Computed values

When a Zn atom (neighbours O at 1.93, 1.95 and 1.99 Å; H at 1.72 Å; nearest metal Zn at 2.85 Å; 1.72 Å from the defect) at an O vacancy holding one H (charge -1; as H on metal; the missing O was bonded to 2 In and 2 Zn; nearest metals Zn at 2.1 Å, In at 2.2 Å, In at 2.3 Å, Zn at 2.3 Å and Ga at 3.4 Å) in low-density non-crystalline InGaZnO<sub>4</sub> (mass density 5.24 g/cm³) is calculated with LAK on r2SCAN geometries (remark: such values missed their lab check; a learned potential made the glass; it may ionize in a larger cell; metals trap two of the electrons, and in HSE06 such forms are almost never as stable as charge +1), the quadrupole coupling C_Q of ⁶⁷Zn is 16.6 MHz and the field-gradient asymmetry η is 0.81. We ran r2SCAN meta-GGA on a Zn atom (bonded to 5 O; to 4 O without the defect; 3.90 Å from the defect) at an O vacancy holding one H (charge -1; as H on metal; the missing O was bonded to 1 In, 2 Ga and 1 Zn; nearest metals Zn at 1.8 Å, In at 2.2 Å, Ga at 2.4 Å, Ga at 3.1 Å and Zn at 3.4 Å) in amorphous indium gallium zinc oxide with an atomic ratio of In:Ga:Zn = 1:2:1 (remark: such values missed their lab check; a learned potential made the glass; it may ionize in a larger cell; metals trap two of the electrons, and in HSE06 such forms are almost never as stable as charge +1) and found that its quadrupole coupling C_Q of ⁶⁷Zn is 21.7 MHz and its field-gradient asymmetry η is 0.40. When a Zn atom (bonded to 5 O; 3.97 Å from the defect) at an O vacancy holding two H (charge +2; as one H on metal and a hydroxyl; the missing O was bonded to 1 Ga and 3 Zn; nearest metals Ga at 1.7 Å, Zn at 2.0 Å, Zn at 2.1 Å, Zn at 2.4 Å and Ga at 3.3 Å) in amorphous indium gallium zinc oxide with an atomic ratio of In:Ga:Zn = 1:3:6 is calculated with r2SCAN meta-GGA (remark: such values missed their lab check; a learned potential made the glass; includes a lasting rearrangement of the glass), the quadrupole coupling C_Q of ⁶⁷Zn is 28.5 MHz and the field-gradient asymmetry η is 0.37. When a Zn atom (bonded to 4 O at 1.89 to 2.13 Å) in amorphous indium gallium zinc oxide with an atomic ratio of In:Ga:Zn = 2:1:2 (defect-free quenched configuration #1) is calculated with HSE06 on r2SCAN geometries (remark: such values missed their lab check; a learned potential made the glass), the quadrupole coupling C_Q of ⁶⁷Zn is 28.8 MHz. When a Zn atom (bonded to 4 O; 2.01 Å from the defect) at an O vacancy (charge +2; the missing O was bonded to 1 In and 3 Zn; nearest metals Zn at 2.0 Å, Zn at 2.2 Å, Zn at 2.5 Å, In at 2.6 Å and Zn at 3.4 Å) in amorphous indium zinc oxide with an atomic In:Zn ratio of 1:1 is calculated with HSE06 on r2SCAN geometries (remark: such values missed their lab check; a learned potential made the glass), the quadrupole coupling C_Q of ⁶⁷Zn is -22.0 MHz. When a Zn atom (bonded to 4 O and 1 H; to 4 O without the defect; 1.70 Å from the defect) at an O vacancy holding one H (charge +1; as H on metal; the missing O was bonded to 1 In and 2 Zn; nearest metals Zn at 1.8 Å, Zn at 1.9 Å, In at 2.8 Å, Zn at 2.8 Å and Zn at 3.3 Å) in amorphous In-Ga-Zn oxide (In:Ga:Zn = 1:1:2) is calculated with r2SCAN meta-GGA (remark: such values missed their lab check; a learned potential made the glass), the quadrupole coupling C_Q of ⁶⁷Zn is 29.0 MHz and the field-gradient asymmetry η is 0.49. When a Zn atom (bonded to 3 O; 2.81 Å from the defect) at an O vacancy (charge 0; the missing O was bonded to 1 Ga and 2 Zn; nearest metals Ga at 1.6 Å, Zn at 1.7 Å, Zn at 2.4 Å, Zn at 2.8 Å and Zn at 2.8 Å) in amorphous gallium zinc oxide with an atomic Ga:Zn ratio of 1:5 is calculated with LAK on r2SCAN geometries (remark: such values missed their lab check; a learned potential made the glass), the quadrupole coupling C_Q of ⁶⁷Zn is 49.5 MHz. We ran LAK on r2SCAN geometries on a Zn atom (bonded to 4 O at 1.87 to 2.08 Å) in amorphous indium zinc oxide with an atomic In:Zn ratio of 5:1 (defect-free quenched configuration #2) (remark: such values missed their lab check; a learned potential made the glass; the sign means little, as η is near 1) and found that its quadrupole coupling C_Q of ⁶⁷Zn is 23.9 MHz. When a Zn atom (bonded to 5 O; to 4 O without the defect; 3.39 Å from the defect) at interstitial H (charge -1; as a hydroxyl; nearest metals Zn at 2.5 Å, Ga at 2.6 Å, Zn at 2.6 Å, Zn at 2.6 Å and In at 2.7 Å) in amorphous indium gallium zinc oxide with an atomic ratio of In:Ga:Zn = 3:1:2 is calculated with r2SCAN meta-GGA (remark: such values missed their lab check; a learned potential made the glass; it may ionize in a larger cell; metals trap two of the electrons, and in HSE06 such forms are almost never as stable as charge +1; includes a lasting rearrangement of the glass), the quadrupole coupling C_Q of ⁶⁷Zn is 30.4 MHz and the field-gradient asymmetry η is 0.36. When a Zn atom (bonded to 4 O; 2.36 Å from the defect) at an O vacancy (charge 0; the missing O was bonded to 1 In, 1 Ga and 2 Zn; nearest metals Ga at 1.6 Å, In at 1.7 Å, Zn at 2.4 Å, Zn at 2.5 Å and Zn at 3.5 Å) in amorphous In-Ga-Zn oxide (In:Ga:Zn = 4:1:1) is calculated with HSE06 on r2SCAN geometries (remark: such values missed their lab check; a learned potential made the glass; the sign means little, as η is near 1), the quadrupole coupling C_Q of ⁶⁷Zn is 26.7 MHz. When a Zn atom (bonded to 5 O; to 4 O without the defect; 2.68 Å from the defect) at interstitial H (charge -1; as a hydroxyl; nearest metals Zn at 2.0 Å, Zn at 2.2 Å, Zn at 2.6 Å, In at 2.6 Å and Zn at 2.7 Å) in amorphous indium zinc oxide with an atomic In:Zn ratio of 1:3 is calculated with LAK on r2SCAN geometries (remark: such values missed their lab check; a learned potential made the glass; it may ionize in a larger cell; metals trap two of the electrons, and in HSE06 such forms are almost never as stable as charge +1), the quadrupole coupling C_Q of ⁶⁷Zn is -10.8 MHz. When a Zn atom (neighbours O at 1.95, 1.98 and 2.08 Å; H at 1.75 Å; nearest metal Zn at 2.80 Å; 1.75 Å from the defect) at interstitial H (charge -1; as H on metal; nearest metals Zn at 1.7 Å, Zn at 1.8 Å, Zn at 2.7 Å, Zn at 3.1 Å and Zn at 3.2 Å) in amorphous indium gallium zinc oxide with an atomic ratio of In:Ga:Zn = 5:1:6 is calculated with r2SCAN meta-GGA (remark: such values missed their lab check; a learned potential made the glass; usually not the lowest form at this charge), the quadrupole coupling C_Q of ⁶⁷Zn is 28.5 MHz and the field-gradient asymmetry η is 0.37. We ran r2SCAN meta-GGA on a Zn atom (bonded to 4 O at 1.86 to 2.08 Å) in amorphous indium gallium zinc oxide with an atomic ratio of In:Ga:Zn = 1:1:4 (defect-free quenched configuration #1) (remark: such values missed their lab check; a learned potential made the glass) and found that its quadrupole coupling C_Q of ⁶⁷Zn is -24.7 MHz and its field-gradient asymmetry η is 0.85. When a Zn atom (bonded to 4 O; 2.47 Å from the defect) at interstitial H (charge +1; as a hydroxyl; nearest metals Zn at 2.4 Å, Zn at 2.4 Å, Zn at 2.5 Å, Ga at 2.6 Å and Ga at 2.7 Å) in amorphous Ga-Zn oxide (Ga:Zn = 1:1) is calculated with r2SCAN meta-GGA (remark: such values missed their lab check; a learned potential made the glass; includes a lasting rearrangement of the glass; the sign means little, as η is near 1), the quadrupole coupling C_Q of ⁶⁷Zn is -17.2 MHz and the field-gradient asymmetry η is 0.94. We ran LAK on r2SCAN geometries on a Zn atom (bonded to 5 O; 3.51 Å from the defect) at interstitial H (charge +1; as a hydroxyl; nearest metals Zn at 2.4 Å, Zn at 2.5 Å, Zn at 2.5 Å, Zn at 2.6 Å and Zn at 2.7 Å) in amorphous indium zinc oxide with an atomic In:Zn ratio of 1:5 (remark: such values missed their lab check; a learned potential made the glass; includes a lasting rearrangement of the glass; the sign means little, as η is near 1) and found that its quadrupole coupling C_Q of ⁶⁷Zn is -9.0 MHz. When a Zn atom (bonded to 4 O and 1 H; to 5 O without the defect; 1.99 Å from the defect) at an O vacancy holding one H (charge -1; as H on metal; the missing O was bonded to 2 In and 1 Zn; nearest metals In at 2.0 Å, Zn at 2.3 Å, In at 2.5 Å, Ga at 2.8 Å and Ga at 3.4 Å) in amorphous indium gallium zinc oxide with an atomic ratio of In:Ga:Zn = 3:2:1 is calculated with LAK on r2SCAN geometries (remark: such values missed their lab check; a learned potential made the glass; it may ionize in a larger cell; metals trap two of the electrons, and in HSE06 such forms are almost never as stable as charge +1), the quadrupole coupling C_Q of ⁶⁷Zn is 22.4 MHz.